Computed values

Formula & Space group & System & Method & Remark & ⁶⁹Ga nuclear quadrupole coupling eQV_zz/h [MHz] & net spin within the atom's Voronoi cell [electrons] \\
\hline
wurtzite GaN & P63mc & B on Ga's site next to interstitial Be, charge +1, spin 1/2, about Cs symmetry, nucleus: Ga with 4 N at 1.94 to 2.04 Å, 3.29 Å from the atom with the most spin & DD-PBE0 on HSE06 geometries & this charge is never the stable one & -14.1 & 0.034 \\